Simulation summary

amorphous Mg<sub>0.39</sub>Si<sub>0.39</sub>Ta<sub>0.22</sub>O<sub>1.19</sub>N<sub>0.35</sub> | r2SCAN (remark: a learned potential made the glass) | formation energy per atom (ΔE<sub>f</sub>): -2.466 eV atom⁻¹
amorphous La55Hf45 oxynitride with 31% N | r2SCAN (remark: a learned potential made the glass) | dielectric constant κ (static): 25.4
amorphous Ge<sub>40</sub>Sb<sub>30</sub>Te<sub>30</sub> | r²SCAN with HSE06's shift (remark: a learned potential made the glass) | real part of the refractive index at 1550 nm: 5.333
amorphous Ta<sub>2</sub>O<sub>5</sub>–MgO–TiO<sub>2</sub>–HfO<sub>2</sub> (24.2 mol% Ta<sub>2</sub>O<sub>5</sub>, 36 mol% MgO, 32.3 mol% TiO<sub>2</sub>, 7.5 mol% HfO<sub>2</sub>) | r2SCAN (remark: a learned potential made the glass) | dielectric constant κ (static): 19.2
amorphous Si68B32 oxynitride with 59% N | r2SCAN (remark: a learned potential made the glass) | dielectric constant κ (static): 5.83
amorphous HfO<sub>2</sub>–Y<sub>2</sub>O<sub>3</sub> (71 mol% HfO<sub>2</sub>, 29 mol% Y<sub>2</sub>O<sub>3</sub>) | r2SCAN (remark: a learned potential made the glass) | dielectric constant κ (static): 20.1
amorphous Si<sub>58</sub>C<sub>42</sub> (ρ = 2.506 g/cm³) | r²SCAN+rVV10 (remark: a learned potential made the glass) | Young's modulus of elasticity: 198 GPa | mean bond length ⟨d⟩: 2.008 angstrom | formation energy per atom (E<sub>form</sub>): 0.265 eV atom⁻¹ | pressure (p): -9.7 GPa
amorphous Al39Ba25Zr20Si16 oxide | r²SCAN+rVV10 (remark: a learned potential made the glass) | material density: 4.128 g/cm^3 | Young's modulus of elasticity: 77.5 GPa | average cation coordination: 5.36 | mean bond length ⟨d⟩: 2.199 angstrom | formation energy per atom (E<sub>form</sub>): -3.31 eV atom⁻¹
amorphous Si<sub>0.53</sub>Al<sub>0.28</sub>Y<sub>0.14</sub>Ti<sub>0.05</sub>O<sub>0.97</sub>N<sub>0.55</sub> | HSE06 (remark: a learned potential made the glass) | calculated bandgap with tail states: 3.81 eV
amorphous SnO<sub>2</sub>–In<sub>2</sub>O<sub>3</sub>–Al<sub>2</sub>O<sub>3</sub> (81.7 mol% SnO<sub>2</sub>, 14.2 mol% In<sub>2</sub>O<sub>3</sub>, 4.1 mol% Al<sub>2</sub>O<sub>3</sub>) | r²SCAN+rVV10 (remark: a learned potential made the glass) | material density: 6.433 g/cm^3 | Young's modulus of elasticity: 118 GPa | average cation coordination: 5.65 | mean bond length ⟨d⟩: 2.068 angstrom | formation energy per atom (E<sub>form</sub>): -1.84 eV atom⁻¹
amorphous In<sub>2</sub>O<sub>3</sub>–ZnO–HfO<sub>2</sub> (23.5 mol% In<sub>2</sub>O<sub>3</sub>, 42 mol% ZnO, 34.6 mol% HfO<sub>2</sub>) | r²SCAN+rVV10 (remark: a learned potential made the glass) | material density: 7.392 g/cm^3 | Young's modulus of elasticity: 109 GPa | average cation coordination: 5.34 | mean bond length ⟨d⟩: 2.097 angstrom | formation energy per atom (E<sub>form</sub>): -2.36 eV atom⁻¹
amorphous Si36S43Se21 | r²SCAN with HSE06's shift (remark: a learned potential made the glass; this method failed a lab check: Tauc gap, between like materials) | calculated Tauc-plot optical bandgap: 2.94 eV
amorphous Si50Li23Al15Sr12 oxide | r²SCAN+rVV10 (remark: a learned potential made the glass) | material density: 2.757 g/cm^3 | Young's modulus of elasticity: 71.4 GPa | average cation coordination: 4.34 | mean bond length ⟨d⟩: 1.917 angstrom | formation energy per atom (E<sub>form</sub>): -3.00 eV atom⁻¹
amorphous Ge<sub>14</sub>Sb<sub>20</sub>S<sub>66</sub> (at.%) | r2SCAN (remark: a learned potential made the glass) | dielectric constant κ (static): 11.1
amorphous SiO<sub>2</sub>–La<sub>2</sub>O<sub>3</sub>–Al<sub>2</sub>O<sub>3</sub>–P<sub>2</sub>O<sub>5</sub> (81.7 mol% SiO<sub>2</sub>, 7.1 mol% La<sub>2</sub>O<sub>3</sub>, 5.9 mol% Al<sub>2</sub>O<sub>3</sub>, 5.3 mol% P<sub>2</sub>O<sub>5</sub>) | r²SCAN with HSE06's shift (remark: a learned potential made the glass) | real part of the refractive index at 633 nm: 1.555
amorphous Ge<sub>43</sub>Te<sub>38</sub>Se<sub>19</sub> (at.%) | r²SCAN+rVV10 (remark: a learned potential made the glass) | material density: 5.186 g/cm^3 | Young's modulus of elasticity: 26.7 GPa | mean coordination number (MCN): 2.83 | mean bond length ⟨d⟩: 2.594 angstrom | formation energy per atom (E<sub>form</sub>): -0.0201 eV atom⁻¹